DFT results

At the PET-MAD-S 1.6 (machine-learned potential) level, RbYSTe (space group #160) (remark: without LO-TO splitting) shows a maximum zone-center phonon frequency (no LO-TO splitting) of 244 cm⁻¹.

At the DFT-PBEsol level, Ga3AlAs2Bi2 (space group #156) (remark: without LO-TO splitting) shows a maximum zone-center phonon frequency (no LO-TO splitting) of 332 cm⁻¹.

At the SevenNet-0 (machine-learned potential) level, Si2Ge3C (space group #44) (remark: doubtful: it relaxed to a cell whose proportions differ from the given one's by over 8%; without LO-TO splitting) shows a maximum zone-center phonon frequency (no LO-TO splitting) of 596 cm⁻¹.

According to DFT-r2SCAN, BaSrSn2N4 (space group #82) (uniaxially strained by -0.5% along [110]) (remark: without LO-TO splitting) has a maximum zone-center phonon frequency (no LO-TO splitting) of 677 cm⁻¹.

At the DFT-HSE06 level, ordered Ba0.75Sr0.25C2 (space group #5) (remark: without LO-TO splitting) shows a maximum zone-center phonon frequency (no LO-TO splitting) of 1936 cm⁻¹.

At the DFT-HSE06 level, SrLuO4 (space group Cm) (remark: doubtful: a missing or small moment may come from starting with too little spin, or none; without LO-TO splitting) shows a maximum zone-center phonon frequency (no LO-TO splitting) of 1224 cm⁻¹.

At the DFT-r2SCAN level, TiAg3 (space group #194) ((0001) plane strained biaxially by -2%) (remark: doubtful; without LO-TO splitting) shows a maximum zone-center phonon frequency (no LO-TO splitting) of 211 cm⁻¹.

At the DFT-r2SCAN level, TiMnCoGe (space group #216) (remark: without LO-TO splitting) shows a maximum zone-center phonon frequency (no LO-TO splitting) of 298 cm⁻¹.